DFT results

We ran PBEsol ΔSCF on r2SCAN+rVV10 geometries on a surface Ir atom (bonded to 9 Ir, and to C and Al of the adsorbate; 1.0 Å below the adsorbate-free surface's top heavy atom) beside reacted AlEt3 (split into C4H10Al (on Ir and O) and C2H5 (on O)) on Ir(111), with a quarter layer of O in fcc hollows (2×2) (coverage 0.98 per nm²) (remark: its lab check passed, but had no case like this; other products may be lower) and found that its binding energy of the Ir 4f7/2 photoemission line (zero at the Fermi level, calibrated using one measured line) is 60.40 eV and its binding energy offset of the iridium 4f7/2 photoemission peak from the substrate's own peak is -0.40 eV.